Simulation summary

1. monoclinic GeSi<sub>2</sub>O<sub>6</sub> (space group C2): DFT-PBE lowest Γ-point phonon frequency excluding acoustic modes (imaginary reported as negative) 114.3 cm-1
2. tetragonal SrPb<sub>2</sub>Cl<sub>6</sub> (space group I4/mmm): DFT-PBE lowest Γ-point phonon frequency excluding acoustic modes (imaginary reported as negative) -55.27 cm-1